* InGaZnO4 (P2/m), selenium on the oxygen site (Se_O), row-ordered Ga/Zn, charge state +4, at the O site coordinated to 1 Ga (1.94 Å) and 3 In (2.21–2.23 Å): r2SCAN (remark: such values missed their lab check, which had only other elements) initial-state Ga 2p core-level shift ΔE_B with respect to the perfect crystal for the atom at 2.5 Å from the defect centre 1.85 eV, initial-state In 3d core-level shift ΔE_B with respect to the perfect crystal for the atom at 2.6 Å from the defect centre 1.63 eV, initial-state In 3d core-level shift ΔE_B with respect to the perfect crystal for the atom at 2.7 Å from the defect centre 1.56 eV, initial-state In 3d core-level shift ΔE_B with respect to the perfect crystal for the atom at 3.1 Å from the defect centre 1.41 eV, initial-state Zn 2p core-level shift ΔE_B with respect to the perfect crystal for the atom at 3.4 Å from the defect centre 1.76 eV, initial-state In 3d core-level shift ΔE_B with respect to the perfect crystal for the atom at 3.6 Å from the defect centre 1.29 eV
* hydroxylated (-111) surface of monoclinic HfO2 with 2.3 terminal and 2.3 bridging OH groups per nm², Hf atom (in C6H18HfN3; bonded to 3 N, and to 2 O of the surface) of reacted Hf(NMe2)4 (split into C6H18HfN3 (on Hf and O) and C2H7N (with H from the slab, with no bond to the surface)), surface coverage 0.76 nm⁻²: r²SCAN+rVV10 (remark: other products may be lower) shortest Hf-N bond distance 2.06 Å, maximum bond distance r_max(Hf–N) 2.19 Å, smallest r(Hf–O) to a substrate atom 1.92 Å, largest Hf(adsorbate)–O(surface) bond distance 2.19 Å, vertical distance above the highest heavy atom of the adsorbate-free surface 0.9 Å
* Hf(NMe2)4 adsorbed on Ru(0001), with a full layer of H in fcc hollows, intact molecule, surface coverage 0.99 nm^-2: r²SCAN+rVV10 (remark: partly dissociated, with a bond stretched by over 18%; a bond of the surface opens) adsorbate charge state from Bader charge analysis (net charge, electron gain negative) 0.40 e, ΔΦ_ads -1.36 eV
* α-quartz SiO2 (P3_221), phosphorus–fluorine defect pair (P_Si–F_i), charge +1, spin 1/2, about C1 symmetry, nucleus: O with 2 Si at 1.68 to 1.88 Å, with the most spin: DD-PBE0 on HSE06 geometries (remark: HSE06, which gave the structure, may spread the hole too far) isotropic ¹⁷O hyperfine constant A_iso -70.6 MHz, ¹⁷O anisotropic hfi parameter (A∥ − a)/2 -128 MHz, ¹⁷O quadrupolar coupling constant C_Q -13.2 MHz, local spin population from Voronoi analysis 0.828 electrons
* Al impurity at the Sigma 3 (111) symmetric tilt boundary about [1-10] in bcc Mo, 1 solute atom per 0.69 nm²: r2SCAN (remark: this method missed its lab check) E_seg at the most favorable segregation site, relative to a substitutional site in bulk Mo (negative if bound) -0.24 eV
* H-terminated Si(111) (one H per surface Si atom), reaction Si-H* + SiCl4 → Si-SiCl3* + HCl (ligand exchange on a hydrogen-ended surface), periodic cell with a 1.15 nm² cross section: HSE06-D3(BJ)//r²SCAN+rVV10 (remark: its k-points omit Γ, so the gap may be too wide) calculated E_LUMO − E_HOMO of the thin slab before the step (surface states counted) 1.85 eV, vacuum-referenced highest occupied level of the unreacted slab -5.27 eV, vacuum-referenced LUMO level of the slab prior to the reaction -3.42 eV, calculated HOMO–LUMO gap of the thin slab at the TS (including surface states) 1.80 eV, calculated electronic gap of the thin slab model with its surface states following the reaction and release of any volatile product 1.85 eV, highest occupied level of the slab relative to the vacuum level after the reaction and removal of any gaseous product -5.62 eV
* gaseous Rh(NMe2)⁻, doublet, anion of: (dimethylamido)rhodium: ωB97M-V//ωB97X-D3(BJ) (remark: spin-contaminated) ΔE_elec (quartet − doublet) 0.16 eV
* Ti-containing symmetric tilt CSL boundary Σ13 (320)[001] in fcc-Cu, replacing Cu, 1.45 solute atoms per nm²: LAK + Landauer transport (remark: the same calculation in r2SCAN missed its lab check on pure metals' clean boundaries; may not be converged) additional specific resistance due to the solute 0.224 fΩ m², specific resistance 0.344 fΩ m², mean electron reflectance 28.6 %, Landauer conductance per unit area 0.8303 ×10¹⁵ S/m²
* amorphous Al2O3 with 7.2 OH per nm², reaction Mo(cht)(CO)3 → Mo(cht)(CO)2* + CO (Mo(cht)(CO)3 = tricarbonyl(cycloheptatriene)molybdenum) at a full inhibitor layer of ethanol (bound by EtOH + OH* → C2H5O* + H2O; 5.4 per nm²), less one molecule per cell,, 1.11 nm² cell: r²SCAN+rVV10 (remark: not checked against measurements; from a constrained structure, not a true saddle; one patch of a glass that a learned potential made; the slab has a lower form) E_TS − E(separated reactants) 2.35 eV, activation barrier relative to the adsorbed state 3.30 eV, change in transition-state energy due to the inhibitor (inhibited − uninhibited, most favorable site on each) 2.15 eV
* clean tungsten (110) surface, reaction [S]* + Ru(tmm)(CO)3 → [S]Ru(tmm)(CO)2* + CO (Ru(tmm)(CO)3 = tricarbonyl(trimethylenemethane)ruthenium) at a full inhibitor layer of butanethiol (bound by BuSH → C4H9* + S* + ½ H2; 2.7 per nm²), 1.48 nm² supercell, gas pressure 10 Pa: transition-state theory on r²SCAN+rVV10 (remark: not checked against measurements; from a constrained structure, not a true saddle; with estimated vibrations) common logarithm of the net per-site reaction rate in s⁻¹ at 150 °C, competition from other reactions ignored -9.5, common logarithm of the net per-site reaction rate in s⁻¹ at 250 °C, competition from other reactions ignored -7.7, common logarithm of the net per-site reaction rate in s⁻¹ at 350 °C, competition from other reactions ignored -6.7
* (332)[1-10] symmetric tilt grain boundary in C11b WSi2: r²SCAN + Landauer transport (remark: this method missed its lab check on pure metals' clean boundaries; sensitive to the cell, as the crystal has few channels) specific resistance 32.9 fΩ m², mean electron reflectance 81.8 %, Landauer conductance per unit area 0.02485 ×10¹⁵ S/m²
* Lu-doped polar orthorhombic Hf0.5Zr0.5O2 (Pca2₁) with Lu on 6.25% of cation sites and charge-compensating vacancies on 1.56% of O sites, (111) layer strained biaxially by -2%, random alloy modelled by a single Hf15Zr15Lu2O63 SQS, no domain walls, long axis as 1 and polarization direction as 3, fluorite taken as the nonpolar reference: r2SCAN (remark: not checked against measurements) effective piezoelectric coefficient d33,f of a clamped film along the film normal -3.16 pm/V
* Ir(111) surface with a 1/4 ML (2×2) oxygen overlayer in fcc hollow sites, Si atom (in ClSi; bonded to Cl, and to O and 2 Ir of the surface) of reacted SiH3Cl (split into ClSi (on Ir and O), 2 × H (on Ir) and OH (with O from the slab, with no bond to the surface)), surface coverage 0.98 nm⁻²: r²SCAN on r²SCAN+rVV10 geometries (remark: other products may be lower) Q_Bader of Si (ground state) 2.52 e, Bader charge on Si in the core-hole state, including the charge of the hole 1.61 e, adsorbate Bader electron gain in the core-hole state (overstates charge transfer) 1.67
* the reaction Pt(CH3)* → Pt(CH2)* + H* on Si-terminated PtSi(011) (axes b < a < c): RPBE//rev-vdW-DF2 (remark: the barrier may be too low, as DFT didn't follow the whole path) barrier height from the adsorbed reactant to the transition state 0.97 eV
* gaseous SbMe(iPr), name: isopropyl(methyl)antimony: ωB97M-V//ωB97X-D3(BJ) (remark: not checked against measurements) adiabatic electron affinity E_ea 0.96 eV
* the aqueous cleavage of the Si-Si bond of SiH(SiH3)2-SiH3 (a cluster model of silicon) by F⁻, 3 further explicit waters, etchant at 1 mol/L, direct path with no adduct: ωB97M-V/SMD//B3LYP-D4 (remark: this method missed its lab check; the change with temperature is unreliable) ΔG‡ at 80 °C (maximum rise in G from the reactants or any prior minimum) 124.2 kJ/mol, per-bond log10 TST rate (rate in s⁻¹) for 1 M etchant at T = 80 °C -5.5